First-principles data

formula; space group; system; method; remark; result
O at the Σ5 (310)[001] symmetric tilt grain boundary in fcc Al; -; 0.99 solute atoms per nm²; DFT (r2SCAN); this method missed its lab check; strongest-binding-site segregation energy, relative to the most stable site in bulk Al (negative if bound) -0.20 eV
N dangling bond (two Si back-bonds) carrying added H in the interface region of Si3N4 on polar GaN; -; 5.4 Å into amorphous Si3N4 from interface 1 (Ga face, (0001), of GaN); DFT (r2SCAN); "one site in one model; a lower structure may be missing; a form with H as a separate proton is probably lower; not checked against measurements"; energy gained by binding H, relative to interstitial H 1.8 Å into a-Si3N4, for EF at the GaN valence-band edge -1.33 eV
amorphous InGaZnO4 with 6.9 OH per nm²; -; "band of the Ga-O stretch of OH bonded to Ga (mixed with the Sn-O stretch of O bonded to Ga, In and Sn; Ga-O stretch of O bonded to Ga, In and Sn; 2 modes per cell) at the reacting site after the step O-SnMe3* + H2O → O-SnMe2(OH)* + CH4 (earlier: SnMe4 binds at O-H and loses Me as CH4), 1.2 nm² cell"; DFT (PBEsol); "one small patch, and a learned potential made the glass; another conformer than in r2SCAN+rVV10; the product may have lower forms"; mean internuclear distance r of the bonds taking part in the stretch 1.812 Å
amorphous indium gallium oxide with an atomic In:Ga ratio of 1:5; -; O atom (bonded to 3 Ga at 1.84 to 1.98 Å), pristine, quenched model 7; r²SCAN with semicore states; "such values missed their lab check; a learned potential made the glass"; oxygen-17 quadrupolar coupling C_Q 5.02 MHz
bare monoclinic HfO2(-111); -; "band of the Hf-O stretch of O bonded to three Hf and Mo (mixed with the Mo-O stretch of O bonded to three Hf and Mo; one mode per cell) at the reacting site after the step MoCl5 → MoCl4* + Cl*, 1.3 nm² cell"; r²SCAN+rVV10; "not checked against measurements; the product may have lower forms; less sure, as it couples to atoms that were held"; infrared intensity I⊥ (per cell, field perpendicular to the surface plane) 47 km/mol
tetragonal HfSiO4 (hafnium silicate); I4_1/amd; oxygen divacancy (Va_{O}–Va_{O}), charge +2, atom: Hf with 6 O at 2.09 to 2.15 Å, 2.4 Å from the defect; PBEsol ΔSCF on r²SCAN geometries; "such values missed their lab check, which had only other elements; the frozen core may make Hf's shifts 10 to 20% too large"; Hf 4f core-level binding energy shift from the defect-free crystal 0.71 eV
amorphous indium gallium zinc oxide with an atomic ratio of In:Ga:Zn = 3:2:1; -; "O atom (bonded to 1 In and 2 Ga; 3.22 Å from the defect) at an O vacancy holding one H (charge +1; as H on metal; the missing O was bonded to 4 In; nearest metals In at 2.0 Å, In at 2.2 Å, In at 2.2 Å, In at 2.3 Å and Ga at 3.3 Å)"; LAK on r²SCAN geometries; "such values missed their lab check; a learned potential made the glass"; oxygen-17 quadrupolar coupling C_Q 3.88 MHz
surface reaction CH3N(CH2)CHCH(O)N(CH3)CH3_ads → CH3N(CH)CHCH(O)N(CH3)CH3_ads + H_ads on single-crystal Co(0001); -; -; harmonic transition-state theory on r²SCAN+rVV10//rev-vdW-DF2; the same calculation in rev-vdW-DF2 missed its lab check on barriers; "200 °C forward rate constant, log10(k/s⁻¹) 9.1; 300 °C forward rate constant, log10(k/s⁻¹) 9.8; 400 °C forward rate constant, log10(k/s⁻¹) 10.3; log10 of the reverse rate constant in s⁻¹ at 300 °C, per site at unit coverages 6.8"
unsaturated bond on a Si atom bonded to three O atoms, close to the interface of SiO2 on Si(110); -; 4.3 Å into the amorphous SiO2 from interface 2, total charge 0, reaction: Si• + NH3 → Si-NH2 + H; HISS; "one path at one site in one model; the bonds that change differ from those named; an end point may not be fully relaxed; not checked against measurements"; reverse activation energy 0.53 eV
silanol-terminated SiO2 (α-cristobalite, (101) face) with 4.9 single ≡Si–OH sites per nm²; -; "O atom (in a molecule with no bond to the surface; bonded to C and Si; accepting an H bond from O; one of 2 alike) of intact adsorbed SiMe2(OMe)2, adsorbate coverage of 0.61 per nm²"; PBEsol ΔSCF on r²SCAN+rVV10 geometries; not checked against measurements; core-level O 1s binding-energy shift (relative to O bonded to C and Si in gaseous SiMe2(OMe)2) 0.44 eV
adsorbate-free Ir(111); -; "band of the Si-Cl stretch of Cl bonded to Ir and Si (mixed with the bend of IrH bonded to 9 Ir and Si; symmetric Ir-Si stretch of SiH bonded to Cl and two Ir; the lower in wavenumber of 2 such; one mode per cell) at the reacting site before the step SiH2Cl* → SiH2* + Cl* (earlier: SiH2Cl2 dissociates at its bond to Cl), 1.0 nm² per periodic cell"; r²SCAN+rVV10; "such values missed their lab check in r2SCAN+rVV10; one H had left the Si atom beforehand, which the equation doesn't show"; "harmonic wavenumber 390 cm⁻¹; harmonic frequency of the deuterated isotopologue (D replacing H) 374 cm⁻¹"
amorphous indium gallium oxide with an atomic In:Ga ratio of 1:1; -; "Ga atom (with a share of the trapped electrons; neighbours O at 1.85 and 1.88 Å; H at 1.60 Å; nearest metal In at 2.57 Å; 1.27 Å from the defect) at an O vacancy with one H 2.4 Å away (charge -1; as H on metal; the missing O was bonded to 1 In and 2 Ga; the metals nearest to the vacant site are Ga at 1.3 Å, In at 1.9 Å, Ga at 2.2 Å, Ga at 3.6 Å and In at 3.6 Å)"; LAK ΔSCF on r²SCAN geometries; "not checked against measurements; a learned potential made the glass; metals trap two of the electrons, and in HSE06 such forms are almost never as stable as charge +1; without the cell's charged background, about 0.2 eV higher per unit of positive charge"; EB(Ga 2p) − ⟨EB(Ga 2p, defect-free film)⟩ -0.78 eV
missing Ga atom near the Al2O3/Ga-terminated GaAs(001) interface; -; 9.0 Å into the GaAs from interface 2, the lower cation-terminated (001) face of GaAs against Al2O3, at a site bonded to 4 As; hybrid DFT (HSE06); "one site in one model; the defect moves or rebonds away from this site; not converged with the cell's size; this method missed its lab check"; "defect effective U parameter centered on charge state 0 -0.80 eV; defect effective U parameter centered on charge state -1 0.28 eV"
gas-phase reaction In(C5Me5) → In + C5Me5; -; -; a collision-limit estimate on CCSD(T)//PBE0-D3(BJ); "not checked against measurements; spin-orbit coupling is treated only roughly"; "common logarithm of an upper bound on the high-pressure-limit rate constant in s⁻¹ at 200 °C -14.4; common logarithm of an upper bound on the high-pressure-limit rate constant in s⁻¹ at 300 °C -9.0; common logarithm of an upper bound on the high-pressure-limit rate constant in s⁻¹ at 400 °C -5.2"
tetragonal Al3Hf intermetallic; I4/mmm; unsupported (112) film with a thickness of 0.7 nm, made, Al3Ti-type (D0₂₂), 3 atomic layers, at 300 K, current direction [1-10]; DFT (r2SCAN); not checked against measurements; "ballistic conductance per unit width 4.82 G₀/nm; ballistic Landauer conductance per cross-sectional area G/A 0.530 ×10¹⁵ S/m²; Sharvin conductance per unit area relative to the bulk value 1.14; fraction of bulk conductivity at the same constant scattering time 0.543"
reaction of the HF2⁻ anion with SiF3–OSi(OH)F2 (model compound for SiO2) that cleaves the Si–O linkage in water; -; 3 extra explicit H2O, [etchant] = 1 M, associative pathway; PBE0-D3(BJ)/SMD//B3LYP-D4; this method missed its lab check; "Gibbs free energy of activation ΔG‡ at 25 °C for the greatest climb from the reactants or any previously reached minimum (whether or not on the path) 30.1 kJ mol⁻¹; log10 of the Eyring rate constant per bond (s⁻¹) at 25 °C and 1 M etchant 7.5"
sulfur vacancy with an added fluorine atom near the interface of amorphous Al2O3 deposited on monolayer MoS2; -; at a depth of 1.5 Å in single-layer MoS2 from interface 1; HSE06+D3(BJ); one site in one model; "net spin magnetic moment in charge state -1 0.00 μ_B; shortest bond distance from the F atom, to a neighbouring Mo, charge state -1 2.126 Å; intrinsic atomic orbital (IAO) partial charge of F in charge state -1 -0.53 e"
hydroxylated α-Al2O3(0001), with 15.3 bridging OH per nm²; -; reaction O-H* + LaCp3 → O-La(C5H5)2* + CpH (first ligand exchange), 1.37 nm² cell; r²SCAN+rVV10; -; "slab HOMO energy vs. vacuum before reaction -5.57 eV; slab LUMO energy relative to vacuum before the reaction step -0.60 eV; change in the slab's outward dipole per supercell on going from the initial surface to the saddle point -0.80 e Å"
hydrogen-terminated Si-face 4H-SiC(0001) surface (one H on each surface Si); -; "band of the torsion of CH3 bonded to N (mixed with the skeletal bend at Hf bonded to three N and Si; rock of CH3 bonded to N; 4 modes per cell) at the reacting site after the step Si-H* + Hf(NMe2)4 → Si-Hf(NMe2)3* + HNMe2, 1.0 nm² per periodic cell"; DFT (PBEsol); "not checked against measurements; the product may have lower forms"; infrared intensity I⊥ (per cell, field perpendicular to the surface plane) 18 km/mol
a Si vacancy near the interface of SiO2 on the polar faces of 4H-SiC (model 4); -; 1.3 Å into the 4H-SiC from interface 2, the C face, (000-1), of 4H-SiC against SiO2, at a site bonded to 4 C, Fermi level at the VBM of 4H-SiC, against Si; DFT (r2SCAN); "one site in one model; the defect moves or rebonds away from this site; not checked against measurements"; "defect formation energy in charge state -1 5.89 eV; defect formation energy in charge state -2 9.04 eV"
amorphous gallium zinc oxide with an atomic Ga:Zn ratio of 1:2; -; "Ga atom (bonded to 4 O; 3.72 Å from the defect) at an O vacancy (charge +2; the missing O was bonded to 1 Ga and 3 Zn; nearest metals Zn at 2.3 Å, Zn at 2.4 Å, Zn at 2.7 Å, Ga at 3.0 Å and Ga at 3.5 Å)"; HSE06 on r²SCAN geometries; "such values missed their lab check; a learned potential made the glass"; ⁷¹Ga NMR quadrupolar coupling parameter C_Q -21.0 MHz
gas-phase reaction Mo(MeCp)(CO)(NO) + C6H5OH → MoH(OC6H5)(MeCp)(CO)(NO); -; "second reactant: a molecular model of a phenolic hydroxyl; surface modeled: an oxidised carbon mask, or a resist"; r²SCAN-D4//ωB97X-D3(BJ); "not checked against measurements; the path may end in a higher isomer of the product"; molar reaction enthalpy ΔrH at T = 298 K -123.5 kJ mol⁻¹
reaction Rh(Cp)* + O* → Rh(cyclo[CCHCHCHCH])* + OH* on Rh(100); -; -; harmonic transition-state theory on RPBE//rev-vdW-DF2; -; "log10(kf/s⁻¹) at 200 °C, per site at unit coverages -4.3; log10(kf/s⁻¹) at 300 °C, per site at unit coverages -1.4; log10(kf/s⁻¹) at 400 °C, per site at unit coverages 0.6"
wurtzite aluminum nitride; P6_3mc; iridium-for-aluminum substitution (Ir_{Al}), spin state with total moment 3 μB for defect charge -1 and 2 μB for defect charge -2; hybrid DFT (HSE06); such values missed their lab check; photoluminescence linewidth at 0 K for recombination of a valence-band hole with the defect in charge state -2 0.44 eV
the reaction Hf(CH3O)(MeCp)2(CH3)* → Hf(CH3O)(MeCp)(CH3)* + (MeCp)* on Si-terminated HfSi(210) (axes b < c < a); -; -; r²SCAN+rVV10//rev-vdW-DF2; this method puts whole depositions too far uphill; reaction energy at infinite separation of the adsorbed species -1.12 eV
(CH3)3CNH2* → CH3C(CH2)(CH3)NH2* + H* on Mo(110) precovered with 5.3 I/nm²; -; slab cell with a surface area of 1.12 nm²; RPBE//rev-vdW-DF2; any barrier to entering the layer is left out; apparent activation barrier, referenced to the gas-phase reactant 2.02 eV
second transition state in the aqueous cleavage of the Si-O bond of Si(OSiH3)2(O⁻)-OSiH3 (a cluster model of SiO2 in an alkali) by F⁻; -; "3 further explicit waters, etchant at 1 mol/L, associative path; at this point: Si-O forms and Si-O breaks"; B3LYP-D4/C-PCM; "a structure keeps a stray imaginary mode; continuum solvation is poor at so high a charge"; "silicon–oxygen separation along the bond to the leaving group 2.290 Å; magnitude of the imaginary vibrational frequency 163 cm⁻¹"
hexagonal Ti3SiC2 (titanium silicon carbide); P6_3/mmc; cadmium-for-carbon substitution (Cd_{C}); DFT (r2SCAN); not checked against measurements; dissolution energy of Cd with bulk Cd and diamond as reference states 7.53 eV
hydroxyl-covered monoclinic ZrO2(-111) with a bridging OH density of 4.5 × 10¹⁴ cm⁻²; -; "surface O atom (bonded to 3 Zr, and to Hf of the adsorbate; 1.0 Å below the adsorbate-free surface's top heavy atom) beside the adsorbed product of the step O-Hf(NMe2)3* + H2O → O-Hf(NMe2)2(OH)* + HNMe2 (earlier: Hf(NMe2)4 binds at O-H and loses NMe2 as HNMe2), adsorbate coverage of 0.75 per nm²"; r²SCAN+rVV10; the product may have lower forms; "shortest O–Zr bond 2.20 Å; longest O–Zr bond length 2.33 Å; O(surface)-Hf(adsorbate) bond distance 2.17 Å"
V_O–F complex near the a-Al2O3/a-In3GaZn2O8 interface; -; depth in a-In3GaZn2O8 = 6.7 Å, relative to interface 2; HISS; "one site in one model; the defect moves or rebonds away from this site; a lower structure may be missing; includes a wider rearrangement of the stack; its depth differs with its charge; not checked against measurements"; "energy change on passivation, atoms exchanged with F2 molecules, Fermi level at midgap of amorphous In3GaZn2O8 (negative if exothermic) -2.35 eV; passivation reaction energy with HF as source and 1/2 H2 as by-product, EF at mid-gap of amorphous In3GaZn2O8 (negative if exothermic) 0.69 eV"
LiNbO3-type lithium tantalate; -; nickel-for-lithium substitution (Ni_{Li}); DD-RSH-CAM; this method missed its lab check on levels; "zero-phonon line for electron capture in charge state +2 4.93 eV; Franck–Condon shift for electron capture at charge +2 1.14 eV; average phonon energy for electron capture in charge state +2 76 meV; lower bound on the HR factor for electron capture at charge +2 15.0; classical barrier for nonradiative electron capture in the +2 charge state 3.15 eV; vertical emission energy for radiative electron capture by the +2 state 3.79 eV"
F-covered Nb(110) (0.8 F atoms per nm² on the terrace); -; etch step *NbF3 + *F → NbF4(g) (the Nb is an adatom, and takes F from the terrace), 1.23 nm² slab cell; r²SCAN+rVV10; not checked against measurements; ΔE to the adsorbed final state, prior to desorption 0.09 eV